First-principles data

Crystal	Symmetry	System	experimental value	Method	Remark	Result
Ge5O6	P21/c	-	-	HSE06@PBE	-	theoretical minimum vertical band gap 3.044 eV
monoclinic SnPtS2Se2	#6	at a pressure of 8 GPa	-	PBE+D3(BJ)	-	cell volume per atom 18.7 Å³/atom
14H-silicon carbide	-	biaxial ε∥ = +1%, (0001) plane	-	PET-OMat-S (machine-learned potential)	-	strain-induced change in total energy 3.640 meV per atom; half-trace of the in-plane stress tensor (compression negative) 5.441 GPa
zinc-blende gallium(III) phosphide	-	biaxial ε∥ = +2%, (110) plane	unstrained GaP (zincblende, F-43m): electron mass = 0.35 m_e	PW91	-	electron effective mass m* 0.08 mₑ
tetragonal MoNi	#123	biaxial ε∥ = +0.8%, (001) plane	-	GGA-PBEsol	without LO-TO splitting	highest phonon wavenumber at q = 0 (without LO–TO splitting) 240 1/cm
tetragonal SrCaGaTaO6	#82	-	-	WC	-	theoretical minimum vertical band gap 4.200 eV
rhombohedral AlInO3	#161	-4.5% uniaxial strain parallel to [11-20]	-	DFT-LDA	-	a 5.116 Å; cell parameter along the c axis 13.35 Å; volumetric mass density 6.464 g/cm³; mean distance to the closest neighbouring atom 1.894 Å; shortest O–neighbor distance in the first coordination shell 1.832 Å; longest center-to-vertex distance in the O coordination polyhedron 2.294 Å
monoclinic RuCo2NiSi8	#8	-	-	r2SCAN+rVV10	-	near-Fermi-level density of states (DOS, window half-width ≈ 0.4 eV) 0.328 states/eV per atom